DFT results

formula & case & method & remark & E$_{th}$ (thermochemical, 0 K) [eV] \\
\hline
gas-phase ion-pair formation e⁻ + Mo(NtBu)2H2 → Mo(NtBu)H2⁻ + NtBu⁺ (rearranged) + e⁻ & - & PBE0-D3(BJ)//ωB97X-D3(BJ) & not checked against measurements; the double hybrid and the other functionals disagree & 9.80 \\
dissociative attachment of a free electron to CoOBr (gas phase, products CoBr⁻ and O) & - & B2GP-PLYP-D3(BJ)//ωB97X-D3(BJ) & not checked against measurements; a ground state's spin is unsure & 3.07 \\
dissociative attachment of a free electron to (CH$_2$SiH$_3$)$_2$ (gas phase, products SiH$_3$CHCH$_2$SiH$_3$⁻ and H) & parent molecule: 1,4-disilabutane & B2GP-PLYP-D3(BJ)//ωB97X-D3(BJ) & not checked against measurements & 3.00 \\
gas-phase EI fragmentation MoF$_6$ + e⁻ → [MoF$_5$]⁺ + F + 2e⁻ & - & CCSD(T)//ωB97X-D3(BJ) & not checked against measurements; some of this molecule's thresholds have a large triples correction & 13.80 \\
gas-phase dissociative ionization e⁻ + InH3(NHMe2) → InH2(NHMe2)⁺ + H + 2 e⁻ & - & ωB97M-V//ωB97X-D3(BJ) & not checked against measurements & 8.64 \\
the gas-phase dissociative electron attachment e⁻ + GeMeBr2 → GeBr2⁻ + CH3 & - & r²SCAN-D4//ωB97X-D3(BJ) & not checked against measurements & -0.42 \\
gas-phase dissociative electron attachment e⁻ + ScMe2(OH) → ScMe(OH)⁻ + CH3 & - & ωB97M-V//ωB97X-D3(BJ) & not checked against measurements & 2.28 \\
the gas-phase ion-pair formation e⁻ + TiCl3(NH2) → TiCl2(NH2)⁺ + Cl⁻ + e⁻ & - & r²SCAN-D4//ωB97X-D3(BJ) & not checked against measurements & 8.54 \\
the gas-phase dissociative ionization e⁻ + ZrF4(NH3) → ZrF4⁺ + NH3 + 2 e⁻ & - & B2GP-PLYP-D3(BJ)//ωB97X-D3(BJ) & not checked against measurements & 15.02 \\
the gas-phase dissociative ionization e⁻ + PO2(OH) → PO(OH) + O⁺ + 2 e⁻ & - & PBE0-D3(BJ)//ωB97X-D3(BJ) & not checked against measurements & 18.75 \\
gas-phase ion-pair formation e⁻ + MoCp → Mo⁺ + Cp⁻ + e⁻ & - & CCSD(T)//ωB97X-D3(BJ) & not checked against measurements & 7.63 \\
the gas-phase dissociative electron attachment e⁻ + SiHF → SiF⁻ + H & - & ωB97M-V//ωB97X-D3(BJ) & not checked against measurements & 2.44 \\
the gas-phase ion-pair formation e⁻ + InH(OiPr) → In(OiPr)⁺ + H⁻ + e⁻ & - & ωB97M-V//ωB97X-D3(BJ) & not checked against measurements & 8.33 \\
gas-phase dissociative ionization e⁻ + GaMe3(PMe3) → GaMe3⁺ + PMe3 + 2 e⁻ & - & PBE0-D3(BJ)//ωB97X-D3(BJ) & not checked against measurements & 9.27 \\
the gas-phase dissociative ionization e⁻ + Ni(CO)2(thf) → Ni(CO)2⁺ + THF + 2 e⁻ & thf: tetrahydrofuran & B2GP-PLYP-D3(BJ)//ωB97X-D3(BJ) & not checked against measurements; the double hybrid and the other functionals disagree & 10.12 \\
gas-phase electron-impact dissociative ionization RhH(CO)$_3$ + e⁻ → H⁺ + Rh(CO)$_3$ + 2e⁻ & - & CCSD(T)//ωB97X-D3(BJ) & not checked against measurements & 16.68 \\
gas-phase electron-impact dissociative ionization e + MnI(CO)$_5$ → MnI(CO)$_4$⁺ + CO + 2e & - & B2GP-PLYP-D3(BJ)//ωB97X-D3(BJ) & not checked against measurements; a ground state's spin is unsure & 10.22 \\
gas-phase negative-ion formation process AsCl + e⁻ → Cl + As⁻ & - & ωB97M-V//ωB97X-D3(BJ) & not checked against measurements & 2.38 \\
gas-phase electron-impact dissociative ionization e + Fe(CO)$_2$(NO) → Fe(CO)(NO)⁺ + CO + 2e & - & ωB97M-V//ωB97X-D3(BJ) & not checked against measurements; spin-contaminated; a ground state's spin is unsure & 8.21 \\
the gas-phase ion-pair formation e⁻ + AlH → Al⁺ + H⁻ + e⁻ & - & r²SCAN-D4//ωB97X-D3(BJ) & not checked against measurements & 8.38 \\
gas-phase electron-impact dissociative ionization P(O)H + e⁻ → O⁺ + PH + 2e⁻ & - & B2GP-PLYP-D3(BJ)//ωB97X-D3(BJ) & not checked against measurements & 19.38 \\
dissociative ionization of gaseous RhOI$_2$ by electron impact to give rearranged RhI$_2$⁺, neutral O and 2 outgoing electrons & - & r²SCAN-D4//ωB97X-D3(BJ) & not checked against measurements & 13.24 \\
the gas-phase dissociative ionization e⁻ + SbH2(NEtMe) → SbH2 + NEtMe⁺ (rearranged) + 2 e⁻ & - & B2GP-PLYP-D3(BJ)//ωB97X-D3(BJ) & not checked against measurements & 7.20 \\
F⁻ formation from gaseous RuF6 by electron-induced ion-pair dissociation, leaving RuF5⁺ & - & r²SCAN-D4//ωB97X-D3(BJ) & not checked against measurements & 10.83 \\